Task: estimate the HSE06 on r²SCAN geometries result for an In atom (neighbours O at 2.15, 2.17, 2.20, 2.21, 2.35 and 2.55 Å; H at 2.33 Å; nearest metal Ga at 3.07 Å; 2.15 Å from the defect) at an O vacancy holding one H (charge 0; as H on metal; the missing O was bonded to 1 In and 3 Zn; nearest metals Zn at 1.8 Å, Zn at 1.9 Å, In at 2.1 Å, Zn at 2.3 Å and Zn at 3.4 Å) in low-density amorphous structure of InGaZnO4 at 4.75 grams per cubic centimetre (remark: not checked against measurements; a learned potential made the glass; this method's Ga and In couplings were 30 to 70% too small in two measured radicals; the isotropic part lacks core polarization; this form is never the stable one in HSE06).
Answer: isotropic ¹¹⁵In hyperfine coupling 75.4 MHz, principal ¹¹⁵In hyperfine value (smallest in size) 73.7 MHz, principal ¹¹⁵In hyperfine value (middle in size) 74.3 MHz and principal ¹¹⁵In hyperfine value (largest in size) 78.3 MHz